First-principles data

| crystal | symmetry | method | result |
|---|---|---|---|
| lead hexafluorozirconate | Fm-3m | DFT (r2SCAN) | enthalpy of formation -3.46 eV per atom |
| Y6Rh2AuTe3 | C2/m | r2SCAN+rVV10 | elastic modulus c46 16.7 GPa |
| La6AsP2Te3 | C2/m | r2SCAN+rVV10 | mean atomic volume 30.8 Å³ per atom |
| Ra2CdGe2O7 | P-42_1m | DFT (r2SCAN) | mean atomic volume 18.1 Å³ per atom |
| Ba3ZnON2 | P4/mmm | r2SCAN + spin-orbit coupling | VB spin splitting 0.00 meV; spin-splitting parameter α of the valence band 0.00 eV Å; conduction-band spin splitting 0.00 meV; linear spin-splitting coefficient of the conduction band 0.00 eV Å |
| LaScPt2Si2 | P-3m1 | DFT (r2SCAN) | plasma energy ħω_p 4.21 eV; rms Fermi velocity ⟨v_F²⟩^(1/2) 6.23 ×10⁵ m/s; resistivity–mean free path product (ρλ) 18.5 ×10⁻¹⁶ Ω m²; minimum plasma frequency 3.69 eV; maximum plasma frequency 4.45 eV; best-axis ρλ 18.1 ×10⁻¹⁶ Ω m² |
| Y7Ni2Se2 | Imm2 | DFT (r2SCAN) | volume dependence of the magnetic moment, ∂ln m/∂ln V 1.92; modulus of hydrostatic compression 63.6 GPa |
| Ti3PtAl2N | Fd-3m | DFT (r2SCAN) | zz component of the Ti electric-field-gradient tensor in its principal axis system -1.83 ×10²¹ V/m²; Ti quadrupolar asymmetry parameter η_Q 0.89; magnitude of e²qQ/h at the Ti site 10.9 MHz; highest-frequency Ti NQR line 2.14 MHz; zz component of the Al electric-field-gradient tensor in its principal axis system 0.10 ×10²¹ V/m²; Al quadrupolar asymmetry parameter η_Q 0.00 |
| CaEu2NbO6 | P21/c | DFT (r2SCAN) | nearest-neighbour bond length d(Nb–O) 1.99 Å; nearest-neighbour bond length d(Ca–O) 2.29 Å; nearest-neighbour bond length d(Eu–O) 2.35 Å |
| La3Pt4Ga7 | C2/m | DFT (r2SCAN) | shear modulus 31.5 GPa; E 85.7 GPa; Poisson's ratio 0.36; density ρ 10.1 g/cm3; modulus of hydrostatic compression 101 GPa; elastic anisotropy (universal index) 0.33 |
| Ca4RhSb | C2/c | DFT (r2SCAN) | ρλ product along the least favorable axis 86.9 ×10⁻¹⁶ Ω m²; current spin polarisation P 22 % |
| C9H16BF4FeN5O3 | Cc | r2SCAN+rVV10 | hull distance 342 meV per atom; cohesive energy per atom 4.48 eV per atom; density ρ 1.72 g/cm3 |
| Ca2LaAg2Sn2 | R-3m | DFT (r2SCAN) | number of 5d electrons per lanthanum atom in filled states 2.1; DOS-weighted average of E − E_F over occupied La 5d states -2.26 eV; number of 4f electrons per lanthanum atom in filled states 0.1; DOS-weighted average of E − E_F over occupied La 4f states -1.69 eV; number of 4d electrons per silver atom in filled states 9.8; DOS-weighted average of E − E_F over occupied Ag 4d states -5.33 eV |
| NiIrPt | P4/nmm | DFT (r2SCAN) | lightness in the CIE L*a*b* color space 89; CIELAB a* 0.00; b* 2; C* 2 |
| Y4In3Ga | Pmm2 | DFT (r2SCAN) | elastic modulus c44 32.1 GPa; elastic modulus c55 35.0 GPa; elastic modulus c66 65.6 GPa |
| Li3WRh4 | I4/mmm | DFT (r2SCAN) | number of 5d electrons per tungsten atom in filled states 4.7; DOS-weighted average of E − E_F over occupied W 5d states -3.69 eV; number of 4d electrons per rhodium atom in filled states 8.4; DOS-weighted average of E − E_F over occupied Rh 4d states -2.46 eV |